| formula | space group | theory | result |
|---|---|---|---|
| PdNiGe | P4/nmm | r2SCAN meta-GGA | resistivity ρ at 300 K 11.7 μΩ-cm |
| K2NaI2Br | Immm | DFT (PBEsol) | ΘD (elastic) 148.7 K |